Computed values

amorphous Al2O3 with 7.2 F per nm², surface Al atom (bonded to 4 O and F; 6.3 Å below the adsorbate-free surface's top heavy atom) beside reacted AlMe3 (split into C2H6Al (on F) and CH3 (on Al)), coverage 0.90 per nm²
functional: r2SCAN ΔSCF on r2SCAN+rVV10 geometries
remark: its lab check passed, but had no case like this; one small patch, and a learned potential made the glass; the surface is metastable, as it has a lower form; other products may be lower
Al 2p3/2 CLS relative to the substrate component: -0.43 eV
initial-state contribution to the Al 2p3/2 core-level shift relative to the substrate peak: -0.40 eV
final-state (screening) contribution to the Al 2p3/2 binding energy shift from the substrate line: -0.03 eV

bare NiAl(110), surface Al atom (bonded to 6 Ni and 4 Al, and to O of the adsorbate; 0.1 Å above the adsorbate-free surface's top heavy atom; one of 2 alike) beside intact adsorbed Cr(CO)6, coverage 1.08 per nm²
functional: RPBE ΔSCF on r2SCAN+rVV10 geometries
remark: its lab check passed, but had no case like this; at best metastable, as a reacted form is lower
Al 2p3/2 CLS relative to the substrate component: 0.56 eV